First-principles data

ordered AlAs₀.₂Sb₀.₈ (Imm2), (100) surface plane, 8.6 Å thin film | HSE06 | electron affinity 3.99 eV
PbMn₂I₆ (lead manganese iodide) (C2/m), 2D sheet, 1-layer | r2SCAN+rVV10 | electron affinity 3.71 eV
ZrP₂O₆F₂ (P3̄m1), 2D sheet, 3L | vdW-DF2 | electron affinity 4.51 eV
In5N2PAs2 (R3m), (11-20) surface, 5.9 Å film | HSE06 | electron affinity 4.33 eV